Simulation summary

Formula & System & Functional & Remark & Result \\
\hline
amorphous In-Ga-Zn oxide (In:Ga:Zn = 2:1:2) & In atom (bonded to 6 O; 3.77 Å from the defect) at an O vacancy (charge 0; the missing O was bonded to 2 Ga and 1 Zn; nearest metals Ga at 1.3 Å, Zn at 1.9 Å, Ga at 2.7 Å, Zn at 2.8 Å and In at 3.4 Å) & HSE06 on r²SCAN geometries & such values missed their lab check, which had only other elements; a learned potential made the glass; includes a lasting rearrangement of the glass & ¹¹⁵In NMR quadrupolar coupling parameter C_Q -99 MHz \\
amorphous In-Ga-Zn-O (In:Ga:Zn = 4:1:1) & In atom (bonded to 6 O; 3.07 Å from the defect) at interstitial H (charge -1; as H on metal; nearest metals Ga at 1.6 Å, In at 2.0 Å, In at 3.1 Å, In at 3.3 Å and In at 3.4 Å) & r2SCAN & such values missed their lab check, which had only other elements; a learned potential made the glass; usually not the lowest form at this charge; includes a lasting rearrangement of the glass & ¹¹⁵In NMR quadrupolar coupling parameter C_Q 160 MHz; electric-field-gradient (EFG) asymmetry η 0.54 \\
amorphous ternary oxide containing indium and gallium in a mole ratio of 2 to 1 & In atom (bonded to 5 O at 2.05 to 2.23 Å), defect-free, melt-quenched sample 6 & r2SCAN & such values missed their lab check, which had only other elements; a learned potential made the glass; the sign means little, as η is near 1 & ¹¹⁵In NMR quadrupolar coupling parameter C_Q 265 MHz; electric-field-gradient (EFG) asymmetry η 0.99 \\
amorphous ternary oxide containing indium and zinc in a mole ratio of 5 to 1 & In atom (bonded to 5 O; 3.89 Å from the defect) at an O vacancy (charge 0; the missing O was bonded to 3 In and 1 Zn; nearest metals In at 2.1 Å, Zn at 2.1 Å, In at 2.1 Å, In at 2.4 Å and In at 3.8 Å) & LAK on r²SCAN geometries & such values missed their lab check, which had only other elements; a learned potential made the glass; it may ionize in a larger cell & ¹¹⁵In NMR quadrupolar coupling parameter C_Q 148 MHz \\
amorphous In-Ga-Zn oxide (In:Ga:Zn = 1:3:2) & In atom (bonded to 5 O at 2.04 to 2.18 Å), defect-free, quenched sample 8 & HSE06 on r²SCAN geometries & such values missed their lab check, which had only other elements; a learned potential made the glass & ¹¹⁵In NMR quadrupolar coupling parameter C_Q -126 MHz \\
amorphous ternary oxide containing indium and zinc in a mole ratio of 1 to 1 & In atom (bonded to 6 O at 2.14 to 2.29 Å), defect-free, melt-quenched sample 6 & HSE06 on r²SCAN geometries & such values missed their lab check, which had only other elements; a learned potential made the glass & ¹¹⁵In NMR quadrupolar coupling parameter C_Q -82 MHz \\
amorphous In-Ga-Zn-O (In:Ga:Zn = 3:2:1) & In atom (bonded to 5 O; to 6 O without the defect; 3.83 Å from the defect) at an O vacancy (charge 0; the missing O was bonded to 1 In and 2 Ga; nearest metals In at 1.7 Å, Ga at 1.8 Å, Ga at 2.6 Å, Ga at 3.1 Å and In at 3.8 Å) & LAK on r²SCAN geometries & such values missed their lab check, which had only other elements; a learned potential made the glass & ¹¹⁵In NMR quadrupolar coupling parameter C_Q -139 MHz \\
amorphous In-Ga-Zn-O (In:Ga:Zn = 3:1:1) & In atom (bonded to 6 O; 3.94 Å from the defect) at an O vacancy holding one H (charge -1; as H on metal; the missing O was bonded to 3 In and 1 Zn; nearest metals In at 2.0 Å, Zn at 2.2 Å, In at 2.3 Å, In at 2.3 Å and Ga at 3.0 Å) & HSE06 on r²SCAN geometries & such values missed their lab check, which had only other elements; a learned potential made the glass; it may ionize in a larger cell; metals trap two of the electrons, and in HSE06 such forms are almost never as stable as charge +1; includes a lasting rearrangement of the glass & ¹¹⁵In NMR quadrupolar coupling parameter C_Q -165 MHz \\
In₂O₃ (amorphous) & In atom (bonded to 6 O; 2.73 Å from the defect) (the higher in coupling of 2 such) at interstitial H (charge -1; as a hydroxyl; nearest metals In at 2.6 Å, In at 2.7 Å, In at 2.7 Å, In at 2.7 Å and In at 2.9 Å) & LAK on r²SCAN geometries & such values missed their lab check, which had only other elements; a learned potential made the glass; it may ionize in a larger cell; metals trap two of the electrons, and in HSE06 such forms are almost never as stable as charge +1 & ¹¹⁵In NMR quadrupolar coupling parameter C_Q 195 MHz \\
amorphous ternary oxide containing indium and zinc in a mole ratio of 2 to 1 & In atom (bonded to 6 O and 1 H; to 6 O without the defect; 2.11 Å from the defect) at interstitial H (charge -1; as H on metal; nearest metals Zn at 1.7 Å, In at 2.1 Å, In at 2.2 Å, In at 3.0 Å and In at 3.0 Å) & LAK on r²SCAN geometries & such values missed their lab check, which had only other elements; a learned potential made the glass; usually not the lowest form at this charge; the sign means little, as η is near 1 & ¹¹⁵In NMR quadrupolar coupling parameter C_Q 103 MHz \\
melt-quenched amorphous InGaZnO₄ (quench rate 3 K/ps) & In atom (bonded to 5 O; 2.68 Å from the defect) at interstitial H (charge +1; as a hydroxyl; nearest metals Ga at 2.2 Å, Zn at 2.4 Å, Zn at 2.4 Å, Zn at 2.5 Å and In at 2.7 Å) & HSE06 on r²SCAN geometries & such values missed their lab check, which had only other elements; a learned potential made the glass & ¹¹⁵In NMR quadrupolar coupling parameter C_Q 302 MHz \\
amorphous ternary oxide containing indium and gallium in a mole ratio of 1 to 2 & In atom (bonded to 6 O at 2.06 to 2.36 Å), defect-free, melt-quenched sample 3 & HSE06 on r²SCAN geometries & such values missed their lab check, which had only other elements; a learned potential made the glass & ¹¹⁵In NMR quadrupolar coupling parameter C_Q -302 MHz \\
amorphous In-Ga-Zn-O (In:Ga:Zn = 10:1:1) & In atom (bonded to 6 O; 3.99 Å from the defect) at interstitial H (charge -1; as H on metal; nearest metals In at 1.9 Å, In at 2.2 Å, Ga at 2.9 Å, Zn at 2.9 Å and In at 3.1 Å) & HSE06 on r²SCAN geometries & such values missed their lab check, which had only other elements; a learned potential made the glass; usually not the lowest form at this charge & ¹¹⁵In NMR quadrupolar coupling parameter C_Q -165 MHz \\
amorphous In-Ga-Zn-O (In:Ga:Zn = 5:1:3) & In atom (bonded to 6 O; 3.36 Å from the defect) at an O vacancy (charge +2; the missing O was bonded to 1 In, 1 Ga and 1 Zn; nearest metals Ga at 1.8 Å, Zn at 2.1 Å, In at 2.4 Å, Zn at 3.3 Å and In at 3.4 Å) & r2SCAN & such values missed their lab check, which had only other elements; a learned potential made the glass & ¹¹⁵In NMR quadrupolar coupling parameter C_Q 209 MHz; electric-field-gradient (EFG) asymmetry η 0.56 \\
amorphous ternary oxide containing indium and zinc in a mole ratio of 1 to 2 & In atom (bonded to 4 O and 1 H; to 5 O without the defect; 2.33 Å from the defect) at an O vacancy holding one H (charge +1; as H on metal; the missing O was bonded to 2 In and 1 Zn; nearest metals Zn at 1.8 Å, In at 2.0 Å, In at 2.3 Å, In at 3.2 Å and Zn at 3.5 Å) & LAK on r²SCAN geometries & such values missed their lab check, which had only other elements; a learned potential made the glass & ¹¹⁵In NMR quadrupolar coupling parameter C_Q 160 MHz \\
amorphous ternary oxide containing indium and gallium in a mole ratio of 3 to 1 & In atom (bonded to 5 O; to 6 O without the defect; 2.23 Å from the defect) at an O vacancy (charge +2; the missing O was bonded to 3 In and 1 Ga; nearest metals In at 2.2 Å, Ga at 2.2 Å, In at 2.3 Å, In at 2.5 Å and In at 3.3 Å) & HSE06 on r²SCAN geometries & such values missed their lab check, which had only other elements; a learned potential made the glass; the structure isn't a minimum in HSE06 & ¹¹⁵In NMR quadrupolar coupling parameter C_Q 338 MHz \\